First-principles data

- ScAuSn, (10-10) film, about 8 Å thick (on the ordered crystal's own axes), with Ag for the outermost Au: DFT-PBEsol DOS near E_F (about ±0.2 eV) 0.690 states/eV per atom
- (100) LaPdZnGa2 surface [I-4m2], film thickness 4.3 Å: DFT (r2SCAN) DOS near E_F (about ±0.2 eV) 0.749 states/eV per atom
- Y2Pt2In3 [C2/m]: HISS DOS near E_F (about ±0.2 eV) 0.565 states/eV per atom
- ZrRhZnIn [F-43m]: DFT-PBEsol DOS near E_F (about ±0.2 eV) 0.434 states/eV per atom, ⟨v_F⟩ 2.765 10⁵ m/s, arithmetic mean of the Voigt and Reuss shear moduli 33.74 GPa, Young's modulus E in the Hill approximation 93.98 GPa, elastic tensor component C11 160.2 GPa, elastic tensor component C12 138.9 GPa
- (10-10) hexagonal cobalt(II) sulfide surface, film thickness 8.6 Å: rev-vdW-DF2 DOS near E_F (about ±0.2 eV) 0.974 states/eV per atom
- (110) La3ScZn4 surface [P4/mmm], film thickness 12.3 Å: DFT (r2SCAN) DOS near E_F (about ±0.2 eV) 0.923 states/eV per atom
- (100) Ga5Al7 surface [C2/m], film thickness 19.7 Å: r²SCAN+D4+SOC (remark: doubtful) DOS near E_F (about ±0.2 eV) 0.368 states/eV per atom
- NbRh2Al3 [P4/mmm], (110) surface, 8.3 Å film: rev-vdW-DF2 DOS near E_F (about ±0.2 eV) 0.647 states/eV per atom